formula & symmetry & system & theory & remark & result & experiment \\
\hline
Ta2Be & I4/mcm & - & r2SCAN meta-GGA & - & minimum site-exchange energy of two unlike atoms 2.74 eV & - \\
Cu2ZnSnS4 & I-42m & - & r2SCAN+rVV10 & - & calculated density 4.66 g/cm3; decomposition energy (negative if stable) 6 meV per atom; atomization energy per atom 3.79 eV/atom & density 4.54 g/cm³ (kesterite, powder, measured density, not X-ray, direct density measurement) \\
BaTaSe3 & P63/mmc & - & r2SCAN+rVV10 & - & calculated density 7.06 g/cm3; decomposition energy (negative if stable) -8 meV per atom; atomization energy per atom 5.27 eV/atom; total density of states (TDOS) at E_F 0.25 per eV per atom & - \\
Ni5B2 & C2/c & - & r2SCAN meta-GGA & - & calculated density 8.26 g/cm3; decomposition energy (negative if stable) 0 meV per atom; atomization energy per atom 5.35 eV/atom; total density of states (TDOS) at E_F 0.46 per eV per atom & - \\
Ag2CdSnSeS3 & Cm & - & r2SCAN+rVV10 & - & calculated density 5.18 g/cm3; decomposition energy (negative if stable) 23 meV per atom; atomization energy per atom 3.28 eV/atom & - \\
SrZnB2O5 & C2 & - & HSE06 hybrid DFT & - & calculated smallest valence-to-conduction band separation at the same k-point 6.00 eV; calculated E_g (with SOC) 5.46 eV; calculated density 3.90 g/cm3; decomposition energy (negative if stable) 24 meV per atom & - \\
Ta2Nb2Pd & Fmmm & (115) surface & r2SCAN meta-GGA & - & γ_surf 2.31 J/m² & - \\
MgAg15 & P4/mmm & NM calculation & r2SCAN meta-GGA & - & formation enthalpy -0.03 eV/atom & - \\
HAs3O6 & P21/c & - & r2SCAN+rVV10 & - & single-particle level of the hole polaron measured from the VBM 2.04 eV; E_ST (hole) 0.634 eV & - \\
(0001)-oriented Y2CH2 surface & P-3m1 & - & r2SCAN+rVV10 & - & work function 3.75 eV & - \\
Sc3Ti4N8 & C2/m & - & r2SCAN meta-GGA & - & incompressibility 231 GPa & - \\
ZrPtSn & F-43m & - & HSE06 hybrid DFT & - & calculated band gap 1.32 eV & - \\
NbW & Cmmm & (111) surface & r2SCAN meta-GGA & - & work function 4.60 eV & - \\
Ca2CdAs2 & Cmc21 & - & r2SCAN meta-GGA & - & formation enthalpy -1.12 eV/atom & - \\
Cs2SnTe5 & I4/mcm & - & r2SCAN meta-GGA & - & net magnetization 0.00 μB/atom & - \\
Zr5Ge3 & P63/mcm & (0001) surface & r2SCAN meta-GGA & on the Zr side of (0001), O next to Zr, H to Ge and Zr & E_a(H2O* dissociation, r2SCAN) 0.19 eV; E_TS(H2O dissociation, r²SCAN) -0.744 eV & - \\
Zn17W18MoN36 & P-3m1 & - & r2SCAN meta-GGA & - & calculated density 11.71 g/cm3; decomposition energy (negative if stable) 67 meV per atom; atomization energy per atom 5.20 eV/atom; total density of states (TDOS) at E_F 0.09 per eV per atom & - \\
(001)-oriented Pd4Cu surface & I4/mmm & - & r2SCAN meta-GGA & - & work function 5.10 eV & - \\
Rb2TeSe4 & C2/m & - & G0W0@r2SCAN (with r2SCAN's spin-orbit coupling added) & - & calculated min. direct gap (G0W0, incl. SOC) 2.08 eV; calculated direct QP gap minus fundamental QP gap (G_0W_0, SOC included) 0.13 eV & - \\
V3O7 & C2/c & - & r2SCAN+U & - & G 50 GPa; elastic modulus 125 GPa & - \\
kawazulite (Bi2Te2Se) & - & interstitial N & the study of a defect (r2SCAN+rVV10, against HSE06's band edges) & - & defect formation energy (DFE) with E_F at the center of the band gap, under defect-favoring growth conditions 3.67 eV; interstitial formation energy at mid-gap (elemental reference) 2.64 eV & - \\
TbFe2B2 & I4/mmm & NM calculation & r2SCAN meta-GGA & - & calculated density 7.96 g/cm3; total density of states (TDOS) at E_F 1.246 per eV per atom & - \\
A-type Dy2O3 & - & interstitial Cu & the study of a defect (r2SCAN, against HSE06's band edges) & - & defect formation energy (DFE) with E_F at the center of the band gap, under defect-favoring growth conditions 3.48 eV; interstitial formation energy at mid-gap (elemental reference) 3.48 eV & - \\
Sr2OsH6 & Fm-3m & - & an optimally tuned hybrid (PBE-based, with a spin-orbit correction) & - & calculated direct–fundamental bandgap difference (optimally tuned hybrid functional) 0.13 eV & - \\